gaseous ScCl2(OMe), name: dichloro(methoxo)scandium / ωB97M-V without VV10//ωB97X-D3(BJ) (remark: not checked against measurements) / static isotropic electronic polarizability α_iso: 11.8 Å3
the aqueous cleavage of the Si-O bond of Si(OSiH3)2F-OSiH3 (a cluster model of SiO2) by OH⁻, 3 further explicit waters, etchant at 1 mol/L, associative path / PBE0-D3(BJ)/SMD//B3LYP-D4 (remark: this method missed its lab check; the change with temperature is unreliable) / lg(k/s⁻¹) per bond from Eyring theory at 80 °C and c(etchant) = 1 mol/L: 4.3
Cl/Si(100) at a coverage of 1.7 nm⁻² (substrate initially bare with p(2×2) buckled dimers), recoil ejection of SiCl from the surface, kick along the outward normal to the group SiCl as a whole, which has 3 Si-Si bonds to the surface and whose Si lies 1.93 Å below the highest atom, 1.18 nm² cell at 0 K / HSE06 on r²SCAN geometries (remark: the same calculation in r2SCAN missed its lab check on differences between elements' cohesive energies) / neutral SiCl removal energy at frozen geometry: 6.20 eV
CHCHC on Ni-terminated delta-Ni₂Si(100) (axes b < a < c) / rev-vdW-DF2 (remark: this method missed its lab check) / reaction energy of formation from gaseous CH₄ and gaseous H₂: 3.65 eV
Ga dangling bond (backed by three N) with added H near the interface of SiO2 on the polar faces of Al0.25Ga0.75N, 0.5 Å into the Al0.25Ga0.75N from interface 1, the metal face, (0001), of Al0.25Ga0.75N against SiO2 / DFT-HSE06 (remark: one site in one model) / net spin magnetic moment in charge state 0: 0.00 μB
isolated Ni atom on substrate-free 1H-MoSe₂ single layer with a through-thickness Se divacancy, one Se atom missing from each face at the same lateral site / RPBE on r²SCAN+rVV10 geometries (remark: the same calculation in r2SCAN+rVV10 missed its lab check; the top is a crossing of two electronic states) / transition-state energy relative to the isolated atom, for passage through the sheet: -1.70 eV / ETS for penetration vs. adatom on the pristine sheet: 0.56 eV
amorphous In-Ga-Zn oxide (In:Ga:Zn = 1:1:4), O atom (bonded to 1 Ga and 2 Zn; 2.94 Å from the defect) at an O vacancy (charge 0; the missing O was bonded to 2 Ga and 1 Zn; nearest metals Ga at 1.4 Å, Ga at 1.6 Å, Zn at 1.7 Å, Ga at 3.1 Å and Ga at 3.5 Å) / DFT-r2SCAN (remark: such values missed their lab check; a learned potential made the glass; the sign means little, as η is near 1) / electric quadrupole coupling constant C_Q of the O-17 nucleus: -3.80 MHz / quadrupole asymmetry parameter η: 0.98
P–As pair (neutral atoms, isolated), lowest electronic state found, head-on collision, by centre-of-mass energy / scalar-relativistic PBE0 (remark: not checked against measurements) / internuclear separation at closest approach for E = 1 eV: 1.577 Å / internuclear separation at closest approach for E = 3 eV: 1.527 Å / internuclear separation at closest approach for E = 10 eV: 1.406 Å / internuclear separation at closest approach for E = 30 eV: 1.221 Å / internuclear separation at closest approach for E = 100 eV: 0.949 Å / internuclear separation at closest approach for E = 300 eV: 0.712 Å
4H-SiC, complex of an interstitial F atom and Cl incorporated on the C sublattice (Fᵢ–Cl_C), 4H polytype, charge 0, on the C site with 4 Si at 1.88 to 1.90 Å, atom: Cl with 3 Si at 2.06 to 2.47 Å and 1 F at 2.19 Å, part of the defect / r²SCAN ΔSCF (remark: such values missed their lab check, which had only other elements) / ΔEB(Cl 2p) relative to Cl_C (q = +3): -2.21 eV / initial-state Cl 2p binding-energy shift with respect to the Cl_C defect with charge +3: -2.29 eV / Cl 2p XPS shift due to final-state effects (referenced to chlorine substituting for carbon in the +3 charge state): 0.08 eV
N–Zr pair (neutral atoms, isolated), lowest electronic state found, relative to the separate atoms / scalar-relativistic Hartree-Fock (remark: not checked against measurements) / interatomic potential at 1 Å: 37.89 eV / interatomic potential at 1.1 Å: 20.37 eV / interatomic potential at 1.2 Å: 10.17 eV / interatomic potential at 1.3 Å: 4.247 eV / interatomic potential at 1.4 Å: 0.900 eV / interatomic potential at 1.5 Å: -0.815 eV
gaseous dioxane, name: 1,4-dioxane / ωB97M-V without VV10//ωB97X-D3(BJ) / total dipole moment: 0.00 D / static isotropic electronic polarizability α_iso: 8.51 Å3
low-density a-InGaZnO₄ model with ρ = 4.75 g·cm⁻³, Ga atom (neighbours O at 1.85, 1.85 and 1.88 Å; H at 1.64 Å; nearest metal Ga at 3.03 Å; 1.64 Å from the defect) at an O vacancy holding two H (charge +2; as one H on metal and a hydroxyl; the missing O was bonded to 1 In, 1 Ga and 1 Zn; nearest metals Ga at 1.8 Å, In at 2.1 Å, Zn at 2.6 Å, Ga at 3.1 Å and Zn at 3.8 Å) / DFT-r2SCAN (remark: such values missed their lab check; a learned potential made the glass) / ⁷¹Ga quadrupolar coupling constant C_Q: 10.9 MHz / quadrupole asymmetry parameter η: 0.55
Ir on Mo's site in amorphous MoN, mean over sites / PBEsol on r²SCAN geometries (remark: not checked against measurements; a learned potential made the glass; some hops don't start from their lowest state; some hops end in hardly any well; sites were chosen for an easy hop of the host's atom) / vacancy-mediated migration barrier into an adjacent Mo vacancy: 1.19 eV
La-substituted polar orthorhombic HfO₂ with La on 12.5% of cation sites and 3.12% of the O sites vacant to compensate it, stress-free, one quasi-random Hf28La4O62 cell, single domain, axis 1 the long one and 3 along the polarization as counted from fluorite / DFT-r2SCAN (remark: not checked against measurements) / piezoelectric coefficient d33: 1.4 pm/V / piezoelectric coefficient d31: -4.6 pm/V / piezoelectric coefficient d32: -2.5 pm/V / piezoelectric coefficient d15: -5.7 pm/V / piezoelectric coefficient d24: 9.6 pm/V / effective thin-film piezoelectric constant d33,f, clamped in plane, along c: -0.88 pm/V
the reaction cyclo[C(CH2CH3)CH2CH2CH2CH2]* → cyclo[C(CH2CH3)CH2CH2CH2CH]* + H* on Ru(0001) / rev-vdW-DF2 (remark: not checked against measurements) / reaction energy with each species adsorbed separately: -0.80 eV
amorphous In-Ga-Zn-O (In:Ga:Zn = 3:1:1), Ga atom (bonded to 5 O; to 4 O without the defect; 2.54 Å from the defect) at interstitial H (charge +1; as a hydroxyl; nearest metals Ga at 2.5 Å, Zn at 2.6 Å, In at 2.7 Å, In at 2.9 Å and In at 3.1 Å) / DFT-r2SCAN (remark: such values missed their lab check; a learned potential made the glass) / ⁷¹Ga quadrupolar coupling constant C_Q: -22.4 MHz / quadrupole asymmetry parameter η: 0.30
gas-phase bond fission of SeOBr yielding SeBr + O / CCSD(T)//ωB97X-D3(BJ) (remark: not checked against measurements) / bond dissociation energy (BDE) at 0 K: 3.82 eV
a-In-Zn-O (cation ratio In:Zn = 1:2), Zn atom (bonded to 4 O; 2.57 Å from the defect) at interstitial H (charge +1; as a hydroxyl; nearest metals Zn at 2.4 Å, Zn at 2.6 Å, Zn at 2.6 Å, In at 2.7 Å and Zn at 2.8 Å) / LAK on r²SCAN geometries (remark: such values missed their lab check; a learned potential made the glass) / ⁶⁷Zn NMR quadrupolar coupling parameter C_Q: -15.8 MHz
surface-fluorinated bixbyite In₂O₃(111) (F coverage: 3.4 atoms/nm²), reaction In* + pyridine(g) → In(py)* (py = pyridine) at a top In atom (originally bonded to 3 O and 3 F), 1.78 nm² cell / RPBE//r²SCAN+rVV10 (remark: not checked against measurements; a state may be metastable) / ligand-uptake reaction energy: 0.25 eV
vacancy-compensated Mg-doped ZrO₂ (monoclinic, P21/c) with 3.12% Mg on cation sites and 1.56% vacancies on O sites, stress-free, one quasi-random Zr31MgO63 cell / DFT (LDA) (remark: not checked against measurements) / ε∞ (mean): 5.21
gas-phase reaction WFCl5 → WFCl4 + Cl / a collision-limit estimate on CCSD(T)//PBE0-D3(BJ) (remark: not checked against measurements) / log10 k∞ (s⁻¹), upper bound, 200 °C: -5.2 / log10 k∞ (s⁻¹), upper bound, 300 °C: -1.3 / log10 k∞ (s⁻¹), upper bound, 400 °C: 1.5
clean α-Al₂O₃(0001), N atom (bonded to 3 Si, and to Al of the surface) of intact adsorbed trisilylamine, coverage 0.73 per nm² / HSE06 ΔSCF on r²SCAN+rVV10 geometries (remark: not checked against measurements; at best metastable, as a reacted form is lower) / N 1s core-level shift with respect to N bound to 3 Si atoms in gaseous SiH₃(NSi₂H₆): -0.70 eV
Be-substituted polar orthorhombic ZrO₂ with Be on 3.12% of cation sites and 1.56% of the O sites vacant to compensate it, stress-free, one quasi-random Zr31BeO63 cell, uniform polarization reversal with oxygen crossing the cation planes, through Pbcm / DFT (LDA) (remark: the same calculation in r2SCAN+rVV10 missed its lab check; real films switch at far lower fields) / intrinsic coercive field from max. dE/dP along the path, forward switching: 23.1 MV/cm / Ec (intrinsic, max. path slope, backward): 12.9 MV/cm
gas-phase reaction HfCl3(OEt) → HfHCl3 + MeCHO / CCSD(T)//PBE0-D3(BJ) (remark: not checked against measurements) / ΔH(298 K) of reaction: 277.5 kJ mol⁻¹
gas-phase dissociative electron attachment e⁻ + Si(OMe)3(OCH2CF3) → Si(OMe)3 + OCH2CF3⁻ / PBE0-D3(BJ)//ωB97X-D3(BJ) (remark: not checked against measurements) / minimum energy thermochemically required for the reaction at 0 K: 2.79 eV
single Zr atom on a freestanding 1L graphene sheet with no defects, where it lands, in a periodic sheet of 72 atoms / r²SCAN+rVV10 / adatom-side work function: 3.60 eV
zinc-blende SiGe in F-43m, Hg incorporated on the Si sublattice (Hg_Si), an ordered alloy, net spin 1 μB at charge -1 and 0 μB at charge -2 / HISS + one-dimensional multiphonon theory with HSE06 coupling (remark: from an extrapolated curve; other routes probably dominate; such values missed their lab check badly, and real capture can be far faster) / direct multiphonon-emission cross section for valence-band hole capture at 300 K, q = -2: 8e-23 cm²
Ti(NMe2)4 adsorbed on bare cubic TaN(100), distorted, coverage 0.65 per nm², intact / vdW-DF2 (remark: the same calculation in r2SCAN+rVV10 missed its lab check; partly dissociated, with a bond stretched by over 18%; the thin slab distorts; the surface is metastable, as it has a lower form) / electronic adsorption energy ΔE_ads, exothermic negative: -2.68 eV
amorphous In-Ga-Zn-O (In:Ga:Zn = 10:1:1), O atom (bonded to 3 In at 2.09 to 2.14 Å), defect-free, quenched sample 3 / DFT-r2SCAN (remark: such values missed their lab check; a learned potential made the glass) / electric quadrupole coupling constant C_Q of the O-17 nucleus: 4.84 MHz / quadrupole asymmetry parameter η: 0.42
aqueous conversion of [Cu(C3H2O4)(H2O)3] (square pyramidal, doublet, ligand bound by 2 carboxyl O) to [Cu(C3H2O4)(H2O)2] (square planar, doublet, ligand bound by 2 carboxyl O), balanced by liquid water; ligand, in any protonation state: malonate / ωB97M-V/SMD//B3LYP-D4 with no outer waters (remark: not checked against measurements) / standard Gibbs energy difference (products − reactants) at 25 °C: 6.0 kJ mol⁻¹
bixbyite Y₂O₃(111) with 3.1 bridging OH nm⁻², after Cl substitution of 1.0 OH nm⁻², 1.94 nm² cell / r²SCAN+rVV10 / Bader charge state (average net charge) of newly added Cl attached to 3 Y: -0.82 e / average Cl–Y distance for added Cl with 3 bonded Y neighbours: 2.939 Å
Be–Mo pair (neutral atoms, isolated), lowest electronic state found, head-on collision, by centre-of-mass energy / scalar-relativistic CCSD(T) (remark: not checked against measurements) / internuclear separation at closest approach for E = 1000 eV: 0.3529 Å / internuclear separation at closest approach for E = 3000 eV: 0.211 Å